ωB97M(2) with measured sublimation enthalpies and rev-vdW-DF2's formation energy of the solid run on the reaction 5/2 [Al(N(CH3)2)3]2(g) + TiI4(g) → TiAl(s) + 4 Al(N(CH3)2)2I(g) + 7/2 HN(CH3)2(g) + 7/2 CH3NCH2(g) (remark: the same calculation in ωB97M-V missed its lab check) finished: ΔH(298 K) of reaction = 10.16 eV
ωB97M-V//ωB97X-D3(BJ) run on the reactant complex of the gas-phase oxidative addition Pt(CH3)2 + CH3OH → PtH(CH3O)(CH3)2, singlet (remark: not checked against measurements) finished: ΔH(298 K) relative to separated reactants = -63.0 kJ/mol
B3LYP-D4/C-PCM with no outer waters run on [Al(C2H6O2)(H2O)5]³⁺(aq), octahedral, singlet, ligand bound by 1 alcohol OH, protonated at alcohol O and coordinated alcohol O; ligand, in any protonation state: ethylene glycol finished: O–H bond length for the most positively charged H = 0.972 angstrom, E_ZPE = 565.7 kJ/mol, coordination number of Al = 6
r2SCAN-D4//ωB97X-D3(BJ) run on dissociative attachment of a free electron to GeF4 (gas phase, products GeF3⁻ and F) (remark: not checked against measurements) finished: reaction threshold energy from thermochemistry at 0 K = 1.55 eV
CCSD(T)//ωB97X-D3(BJ) run on gaseous SnMe(OH)2, name: dihydroxo(methyl)tin (remark: not checked against measurements) finished: vertical ionization energy = 8.15 eV, IE_ad = 7.21 eV, vertical electron affinity = 1.73 eV, adiabatic electron affinity (AEA) = 2.35 eV, anion VDE = 2.82 eV
HSE06 on r2SCAN geometries run on amorphous In-Ga-Zn oxide (In:Ga:Zn = 3:2:1), O atom (bonded to 2 In and 1 Ga at 1.83 to 2.19 Å), defect-free, quenched sample 1 (remark: such values missed their lab check; a learned potential made the glass) finished: NQCC C_Q for ¹⁷O = 3.67 MHz
r2SCAN+rVV10 run on wurtzite ZnO with Na on 8.33% of the cation sites and Ga on 8.33% of the cation sites, stress-free, one quasi-random Zn40Na4Ga4O48 cell, single domain finished: e33^clamped-ion = -0.58 C/m2, e33 (internal-strain contribution) = 1.93 C/m2, clamped-ion component C33 of the elastic tensor = 297 GPa
optB88-vdW//r2SCAN+rVV10 run on amorphous WO3 with 4.1 × 10¹⁴ OH/cm² (model of W native oxide), butanethiol adsorbed, supercell area of 1.46 nm² (remark: not checked against measurements; one patch of a glass that a learned potential made) finished: adsorption energy of the intact molecule, negative when bound = -1.02 eV
ωB97M-V//ωB97X-D3(BJ) run on dissociation of SeO(OH)⁻ into Se(OH)⁻ and O in the gas phase (remark: not checked against measurements) finished: 0 K dissociation energy = 3.75 eV
harmonic transition-state theory on r2SCAN+rVV10//rev-vdW-DF2 run on c-C5(ads) → CCCCC(ads) on Ir(111), ring-C5: a ring of bare carbon atoms (remark: the same calculation in rev-vdW-DF2 missed its lab check on barriers) finished: log10 of the rate constant of the forward reaction in s⁻¹ at 200 °C = 11.3, log10 of the rate constant of the forward reaction in s⁻¹ at 300 °C = 11.7, log10 of the rate constant of the forward reaction in s⁻¹ at 400 °C = 11.9, common logarithm of the rate constant of the back reaction in s⁻¹ at 300 °C = -1.9
a collision-limit estimate on r2SCAN-D4//PBE0-D3(BJ) run on gas-phase reaction Ru(CO)4(OH2) → Ru(CO)3(OH2) + CO (remark: not checked against measurements) finished: log10 of an upper bound on the high-pressure rate constant in s⁻¹ at 200 °C = 4.5, log10 of an upper bound on the high-pressure rate constant in s⁻¹ at 300 °C = 6.8, log10 of an upper bound on the high-pressure rate constant in s⁻¹ at 400 °C = 8.4
ωB97M-V//ωB97X-D3(BJ) run on gas-phase reaction WF6 + SiCl(OSiH3)3 → WClF5 + SiF(OSiH3)3, second reactant: a molecular model of a chloride; surface modeled: silica finished: Eckart κ(T) for the highest transition state at T = 100 °C = 1, Eckart κ(T) for the highest transition state at T = 200 °C = 1, Eckart κ(T) for the highest transition state at T = 300 °C = 1, Eckart κ(T) for the highest transition state at T = 400 °C = 1
harmonic transition-state theory on optB88-vdW//rev-vdW-DF2 run on CHCHCHCHC(a) → CHCHCHC(a) + CH(a) on the (110) face of CsCl-prototype RuSi terminated by both Ru and Si (remark: the same calculation in rev-vdW-DF2 missed its lab check on barriers; the surface itself rearranges) finished: log10 of the rate constant of the forward reaction in s⁻¹ at 200 °C = -1.8, log10 of the rate constant of the forward reaction in s⁻¹ at 300 °C = 0.7, log10 of the rate constant of the forward reaction in s⁻¹ at 400 °C = 2.5
HSE run on Si adatom on free-standing monolayer 2H-WSe2 (remark: the carrier is lower when delocalised; such values missed their lab check) finished: (0/1-) charge transition level above the VBM = 2.36 eV, (0/1-) charge transition level below the CBM = -0.29 eV, (0/-1) transition level referenced to vacuum = -3.11 eV
HSE06-D3(BJ)//r2SCAN+rVV10 run on amorphous SiO2 with 4.1 OH/nm², reaction O-H* + SiH3Me → O-SiH2Me* + H2 (SiH3Me = methylsilane), supercell area of 1.45 nm² (remark: r2SCAN+rVV10 missed its lab check on barriers; one patch of a glass that a learned potential made; the slab has a lower form) finished: Ea from the adsorbed state = 1.64 eV, saddle-point energy relative to the isolated reactants = 1.05 eV
PBE0-D3(BJ) run on gas-phase reaction SiCl2(C2H4) → SiCl2 + C2H4 (remark: not checked against measurements) finished: bond strength as the dissociation enthalpy at T = 298 K = 118.1 kJ/mol, reaction entropy at 298 K and 1 bar = 169 J/(mol K)
RPBE//rev-vdW-DF2 run on WI2 on tetragonal WSi2(112) with Si termination (remark: the same calculation in rev-vdW-DF2 missed its lab check; some starts fell apart, so it may be short-lived) finished: formation energy referenced to solid W and gas-phase HI and H2 = -2.10 eV
r²SCAN run on excess oxygen atom in a-Ru72B28, in one cell, at the highest saddle of the easiest endless path, with nearby atoms Ru 1.94, Ru 1.95, Ru 2.00, Ru 2.46 Å away (remark: a learned potential made the glass) finished: imaginary vibrational frequency of O in the fixed host (lowest of three modes) = 223 cm⁻¹, partial-Hessian vibrational frequency (only the O atom displaced, middle of three modes) = 562 cm-1, wavenumber of the highest of three localised oxygen modes in a rigid host = 608 cm-1
GGA-PBEsol run on Hf0.5Zr0.5O2 in the monoclinic P21/c phase with cation-site fractions of 3.12% La and 3.12% Y and a compensating O-site vacancy fraction of 1.56%, fully relaxed, single Hf15Zr15LaYO63 SQS (remark: not checked against measurements) finished: ⟨ε∞⟩ = 5.08
r2SCAN+rVV10 run on hydroxylated monoclinic HfO2(-111), with 2.3 terminal OH and 2.3 bridging OH per nm², band of the symmetric C-H stretch of CH3 bonded to N (2 modes per cell) at the reacting site after the step O-H* + SiMe2(NMe2)2 → O-SiMe2(NMe2)* + HNMe2, 1.3 nm² cell (remark: the product may have lower forms) finished: average length of the bonds undergoing the stretching vibration = 1.096 angstrom, Cartesian interatomic force constant along the bond = 28.9 eV/Å²
LC-ωPBE-D3(BJ)/SMD//B3LYP-D4 run on the aqueous cleavage of the Ge-F bond of [GeF5-F]²⁻ by water (helped by HF), 3 further explicit waters, etchant at 1 mol/L, dissociative path (remark: this method missed its lab check; no saddle was found, so a constrained structure stands in for it; continuum solvation is poor at so high a charge) finished: relative free energy of TS2 at 25 °C (Ge-O bond formation, separated reactants taken as zero) = 85.6 kJ/mol
rev-vdW-DF2 run on clean (101) facet of anatase-phase TiO2, ordered monolayer of the sulfonic acid C18H38O3S (R-SO3H → RSO3* + H*, R = octadecyl, H* on a surface anion), coverage 3.45 molecules nm⁻², 2 per surface cell (remark: not checked against measurements) finished: per-molecule reaction energy ΔEr (from the uncoated surface and gaseous reactant, ΔEr < 0 favorable) = -3.17 eV, energy change per unit area on reaction of the gas with the uncoated surface (negative if energy is released) = -10.9 eV/nm²
ωB97X-D3(BJ) run on product complex for the gas-phase ligand-exchange reaction SiBr4 + AlCl3 → SiBr3Cl + AlBrCl2, singlet state finished: r(Si–Br) of the scissile bond = 3.96 angstrom, Si–Br Mayer BO (bond cleaved in the reaction) = 0.02, r(Al–Cl) of the scissile bond = 3.88 angstrom, Al–Cl Mayer BO (bond cleaved in the reaction) = 0.00, d(Si–Cl) for the bond formed by the reaction = 2.00 angstrom, Si-Cl MBO (bond formed on reaction) = 1.33
ωB97M-V/SMD//B3LYP-D4 run on process HF + SiCl(OH)3 → HCl + SiF(OH)3 in the aqueous phase, 1 M undissociated species in pure water, implicit solvent only (remark: checked against only a few measurements; the continuum hydrates HF too weakly) finished: Gibbs free energy change for the reaction at 25 °C = -43.9 kJ/mol, electronic energy difference ΔEel (products minus reactants) = -37.9 kJ/mol